r2SCAN gives TaBO4 (space group I41/a) (gap: HSE06, wavelength: 400, thickness: 500) a calculated E_P at the smallest direct gap of 1.93 eV.
r2SCAN gives Zn₂Ti₃O₈ (space group P1̄) (gap: G0W0, wavelength: 589, thickness: 500) a calculated E_P at the smallest direct gap of 0.02 eV.
r2SCAN predicts that rock-salt CsH has a calculated E_P at the smallest direct gap of 1.26 eV.
r²SCAN+U gives Ca2CuTaO6 (space group P21/c) a calculated E_P at the smallest direct gap of 0.02 eV, a calculated absorption onset relative to the band gap of 0.10 eV, a double refraction for 589 nm light of 0.270 and an optical constant n at 589 nm of 2.08.
r²SCAN+U+rVV10 gives YCuO₃ (space group Pnma) a calculated E_P at the smallest direct gap of 0.00 eV and a calculated absorption onset relative to the band gap of 0.25 eV.
r2SCAN gives TiO₂ (space group Pbcn) (gap: HSE06, wavelength: 405, thickness: 500) a calculated E_P at the smallest direct gap of 0.00 eV.
r²SCAN+rVV10 gives NaN₅ (space group C2/c) (gap: HSE06, wavelength: 589, thickness: 500) a calculated E_P at the smallest direct gap of 0.00 eV.
r²SCAN+U gives Cu₂NiTiO₄ (space group P2/m) (gap: HSE06, wavelength: 589, thickness: 500) a calculated E_P at the smallest direct gap of 0.48 eV.
r2SCAN gives HfTi₅O₁₂ (space group Cmmm) a calculated E_P at the smallest direct gap of 0.00 eV.
r2SCAN predicts that Sc3MoN4 (space group P2/c) (gap: HSE06, wavelength: 589, thickness: 500) has a calculated E_P at the smallest direct gap of 0.00 eV.
r2SCAN predicts that K₄Pr₂Se₂S₅ (space group P2) (gap: HSE06, wavelength: 589, thickness: 500) (remark: 4f levels left out) has a calculated E_P at the smallest direct gap of 0.70 eV.
r2SCAN predicts that Na₄GaAlTa₂O₁₀ (space group Pmc2₁) (gap: HSE06, wavelength: 1550, thickness: 500) has a calculated E_P at the smallest direct gap of 0.00 eV.
r2SCAN predicts that K₃LiCuSiAs₃ (space group P6̄) has a calculated E_P at the smallest direct gap of 0.00 eV.
r2SCAN predicts that Ti₉Sn₄O₂₆ (space group C2/m) (gap: HSE06, wavelength: 589, thickness: 500) has a calculated E_P at the smallest direct gap of 0.00 eV.
r2SCAN gives CsHgScSe₃ (space group Cmcm) (gap: HSE06, wavelength: 589, thickness: 500) a calculated E_P at the smallest direct gap of 0.11 eV.
r2SCAN gives zinc-blende GeSi (space group F4̄3m) a calculated E_P at the smallest direct gap of 20.40 eV.
r2SCAN predicts that orthorhombic CaHfO3 (space group Pnma) (gap: G0W0, wavelength: 589, thickness: 500) has a calculated E_P at the smallest direct gap of 0.59 eV.
r2SCAN gives Y₄Si₃H₄Br₄F₁₀ (space group C2/m) a calculated E_P at the smallest direct gap of 4.77 eV.
r2SCAN gives huebnerite MnWO₄ (gap: HSE06, wavelength: 193, thickness: 500) a calculated E_P at the smallest direct gap of 0.18 eV.
r²SCAN+rVV10 predicts that Zn₉Ga₄Te₁₁ (space group Pmm2) has a calculated E_P at the smallest direct gap of 1.10 eV.
r²SCAN+rVV10 predicts that RbKZrTe₃ (space group C2/m) has a calculated E_P at the smallest direct gap of 0.00 eV.
r2SCAN predicts that Cu₂Ge₂HI₃ (space group P3m1) has a calculated E_P at the smallest direct gap of 3.29 eV.
r²SCAN+rVV10 predicts that CsGa3S5 (space group P21/c) has a calculated E_P at the smallest direct gap of 0.00 eV.
r2SCAN gives CuNbMo₂Se₆ (space group Cmc2₁) (gap: HSE06, wavelength: 248, thickness: 500) a calculated E_P at the smallest direct gap of 0.02 eV.